Computed values

At the r2SCAN+D3(BJ) level, Nb2WS2Se4 in P3m1 shows a N(E) within ~0.2 eV of E_F of 0.579 states/eV per atom.

According to PBEsol+SOC, ErIrSi3 in I4mm (+1.6% uniaxial strain along [001], other dimensions held) has a N(E) within ~0.2 eV of E_F of 1.357 states/eV per atom, a largest on-site spin moment of 2.347 Bohr magnetons and a magnitude of the largest atomic orbital magnetic moment of 3.593 Bohr magnetons.

According to mBEEF, VTaSiC3 in P3m1 has a N(E) within ~0.2 eV of E_F of 0.448 states/eV per atom.

At the GGA-PBEsol level, a 2D form of SSeTa (+1% uniaxial strain along the shortest lattice vector) shows a N(E) within ~0.2 eV of E_F of 0.807 states/eV per atom, an E_strained − E_unstrained of 0.818 meV atom⁻¹ and a σ_2D (uniaxial, tensile positive) of 0.952 N/m.

According to r²SCAN, C₃Cr₂Mo₂ in C2/m ([010] axis strained by +1.5%, remaining dimensions unchanged) has a N(E) within ~0.2 eV of E_F of 0.678 states/eV per atom, an E_strained − E_unstrained of 3.064 meV atom⁻¹ and a uniaxial stress (tension positive) of 5.945 GPa.

According to HSE03, Mg₄Pt₂SrY in Amm2 (under uniaxial strain of +1% in the [100] direction) has a N(E) within ~0.2 eV of E_F of 0.478 states/eV per atom.

At the r2SCAN+rVV10 level, MgO₆PbVZn in R3 shows a N(E) within ~0.2 eV of E_F of 0.364 states/eV per atom.

At the MS0 level, Pd₃Pt in Cmmm shows a N(E) within ~0.2 eV of E_F of 1.747 states/eV per atom and an average Fermi velocity of 2.968 10⁵ m/s.

According to GGA-PBEsol, Bi₂Sb₂Se₃Te₃ in Imm2 has a N(E) within ~0.2 eV of E_F of 0.619 states/eV per atom.

At the TM level, CaPb₂ in R-3m shows a N(E) within ~0.2 eV of E_F of 0.240 states/eV per atom and an average Fermi velocity of 5.211 10⁵ m/s.

According to HSE, Ba₂CuF₂O₂ in I4/mmm has a N(E) within ~0.2 eV of E_F of 0.079 states/eV per atom.

According to r²SCAN, AlAu₆ in R-3 (at 20 GPa) has a N(E) within ~0.2 eV of E_F of 0.277 states/eV per atom.

According to r²SCAN, Pd₇Si in Fm-3m has a N(E) within ~0.2 eV of E_F of 1.188 states/eV per atom.

At the rev-vdW-DF2 level, Al₂InLuO₆ in P4/mmm shows a N(E) within ~0.2 eV of E_F of 0.107 states/eV per atom.

According to HSE, Al₂Cu₂InSc₂Sn in Cmmm (under biaxial strain of +2.25% in the (100) plane, other dimensions fixed) has a N(E) within ~0.2 eV of E_F of 0.368 states/eV per atom, an E_strained − E_unstrained of 11.40 meV atom⁻¹ and an average in-plane normal stress (+ tensile, − compressive) of 4.205 GPa.

At the GGA-PBEsol level, CoFeZn in P6₃/mmc (lattice fixed to that of FeCoSi) shows a N(E) within ~0.2 eV of E_F of 0.775 states/eV per atom, a spin polarization P close to the Fermi level of -47.18 % and a largest on-site spin moment of 2.361 Bohr magnetons.

At the optB88-vdW level, SnZn₆ in R-3m (lattice fixed to that of Ag₆Sn) shows a N(E) within ~0.2 eV of E_F of 0.375 states/eV per atom.

According to r²SCAN, AsCaCuF in P4/nmm (remark: doubtful) has a N(E) within ~0.2 eV of E_F of 0.350 states/eV per atom.

According to rVV10, 6R-TaSe2 in R3m (at 4.5 GPa) has a N(E) within ~0.2 eV of E_F of 0.610 states/eV per atom.

At the PBEsol+SOC level, Fe5Si in P-62m shows a N(E) within ~0.2 eV of E_F of 1.146 states/eV per atom, a largest on-site spin moment of 0.963 Bohr magnetons and a magnitude of the largest atomic orbital magnetic moment of 0.028 Bohr magnetons.

At the GGA-PBEsol level, AgO₆OsTa in P312 (+2% equibiaxial strain in (0001)) shows a N(E) within ~0.2 eV of E_F of 0.465 states/eV per atom, a spin polarization P close to the Fermi level of 25.30 %, a largest on-site spin moment of 1.177 Bohr magnetons, an E_strained − E_unstrained of 7.299 meV atom⁻¹ and an average in-plane normal stress (+ tensile, − compressive) of 4.977 GPa.

At the DFT-LDA level, SnSe₂ (tin diselenide) in R-3m (remark: doubtful: it relaxed to a cell whose proportions differ from the given one's by over 8%) shows a N(E) within ~0.2 eV of E_F of 0.250 states/eV per atom, an average Fermi velocity of 3.574 10⁵ m/s, a Hill-averaged shear modulus G_H of 18.01 GPa, a VRH Young's modulus of 46.34 GPa, a c11 of 103.4 GPa and a c12 of 33.32 GPa.

At the v2-sregTM level, NbV5C4 in P4/m shows a N(E) within ~0.2 eV of E_F of 0.521 states/eV per atom.

According to vdW-DF2, Sc2FeRu3C2P2 in Cm (-0.8% biaxial strain in the (100) plane) has a N(E) within ~0.2 eV of E_F of 0.419 states/eV per atom.